First-principles data

- TiAl intermetallic [P4/mmm], L1_0 phase under (110) equibiaxial tension with the out-of-plane stress relaxed: DFT (PBEsol) (remark: past the first instability in r2SCAN) average in-plane true stress at 18% biaxial strain 21.8 GPa, average in-plane true stress at 20% biaxial strain 22.2 GPa, average in-plane true stress at 22% biaxial strain 22.4 GPa, average in-plane true stress at 24% biaxial strain 22.3 GPa, average in-plane true stress at 26% biaxial strain 22.1 GPa, average in-plane true stress at 28% biaxial strain 21.7 GPa
- NbAl3 intermetallic [I4/mmm], D0₂₂ structure, equibiaxial tensile loading of the (001) plane, plane normal stress-free: DFT (PBEsol) average in-plane true stress at 0.8% biaxial strain 2.62 GPa, average in-plane true stress at 2% biaxial strain 6.16 GPa, average in-plane true stress at 4% biaxial strain 11.1 GPa, average in-plane true stress at 6% biaxial strain 15.1 GPa, average in-plane true stress at 8% biaxial strain 18.2 GPa, average in-plane true stress at 10% biaxial strain 20.6 GPa
- tungsten carbide WC [P-6m2], structure type WC, equal biaxial tensile strain parallel to (0001), stress-free along the normal: RPBE (remark: past the first instability in r2SCAN) average in-plane true stress at 16% biaxial strain 64.6 GPa, average in-plane true stress at 18% biaxial strain 65.7 GPa, average in-plane true stress at 20% biaxial strain 65.5 GPa, average in-plane true stress at 22% biaxial strain 62.9 GPa